Simulation summary

Within r²SCAN+rVV10, monoclinic Hf3Ba2Se8 [C2/m, No. 12] is found to have an electron mass (along b) of 0.35 m_e, an electron mass (at 14° from a) of 2.2 m_e and an electron mass (at 14° from the normal to the ab plane) of 2.8 m_e.

orthorhombic Cr2WV2 [Cmcm, No. 63] was studied in DFT-r2SCAN, where its resistivity times mean free path along worst axis equals 11.8 ×10⁻¹⁶ Ω m² and its spin polarisation of current equals -20 %.

Within DFT-r2SCAN, monoclinic V2NiSe4 [C2/m, No. 12] (remark: With all its spins parallel, the crystal lies 20 meV per spin above this order in r2SCAN, which is far more than in the model. So its spins don't follow the model, and none of these values can be relied on) is found to have a mean spins with what they induce (Ni) of 1.52 μB and a mean spins with what they induce (V) of 1.97 μB.

orthorhombic CrGaCdO4 [Imma, No. 74] was studied in r²SCAN+U, where its mean electron mass equals 0.33 m_e.

LaMg5P4 [P-3m1] was studied in DFT-r2SCAN, where its mean Bader basin volume (La) equals 23.4 Å³, its mean Bader basin volume (Mg) equals 6.4 Å³ and its mean Bader basin volume (P) equals 38.4 Å³.

Within r²SCAN+rVV10, monoclinic ThCs2Cl8 [C2/m, No. 12] is found to have a computed least direct gap of 3.25 eV and a computed band gap with spin-orbit coupling of 3.24 eV.

Within DFT-r2SCAN, tetragonal AuRuNb2 [P4/mmm, No. 123] is found to have a reflectance (450 nm) of 57 %, a reflectance (550 nm) of 63 %, a reflectance (633 nm) of 64 % and a reflectance (650 nm) of 63 %.

Within DFT-r2SCAN, SrMgRh4 [F-43m] is found to have an interband ε2 (3 eV) of 11 and an interband ε2 (5 eV) of 5.0.

monoclinic NbSeBr3 [P2/c, No. 13] was studied in r²SCAN+rVV10, where its shear modulus equals 6.2 GPa, its Young's modulus equals 16.6 GPa, its Poisson ratio equals 0.34, its density equals 4.83 g/cm³, its hydrostatic bulk modulus equals 16.1 GPa and its universal anisotropy index equals 13.

tetragonal ZnK2RbCl5 [I4/mcm, No. 140] was studied in DFT-HSE06, where its computed least direct gap equals 5.85 eV and its computed band gap with spin-orbit coupling equals 5.70 eV.

tetragonal Ir4Cr3V [I4/mmm, No. 139] was studied in DFT-r2SCAN, where its states at the Fermi level per eV per atom of its element (V 3d) equals 0.94, its states at the Fermi level per eV per atom of its element (Cr 3d) equals 0.77 and its states at the Fermi level per eV per atom of its element (Ir 5d) equals 0.51.

cubic Rh5PtSe8 [F-43m, No. 216] was studied in DFT-r2SCAN, where its electrons per atom (filled shells, Pt 5d) equals 8.8, its band centre from the Fermi level (filled shells, Pt 5d) equals -3.17 eV, its electrons per atom (filled shells, Rh 4d) equals 8.0, its band centre from the Fermi level (filled shells, Rh 4d) equals -2.69 eV, its electrons per atom (filled shells, Se 4p) equals 4.2 and its band centre from the Fermi level (filled shells, Se 4p) equals -4.17 eV.

Within DFT-r2SCAN, hexagonal Hf5Si3N [P6_3/mcm, No. 193] is found to have an energy of formation of -1.10 eV/atom.

K2AsH [Cmcm] was studied in r²SCAN+rVV10, where its mean electron mass equals 0.30 m_e.

monoclinic DySm2Li3Te6 [C2/m, No. 12] was studied in r²SCAN+rVV10 shifted to the HSE06 gap, where its refractive index at 589 nm (perpendicular to the ab plane) equals 3.04, its refractive index at 589 nm (along b) equals 3.30 and its refractive index at 589 nm (along a) equals 3.30.

Within DFT-r2SCAN, hexagonal HgPdPr [P-62m, No. 189] is found to have a colour CIELAB (L*) of 76, a colour CIELAB (a*) of 1, a colour CIELAB (b*) of 5 and a colour CIELAB (C*) of 5.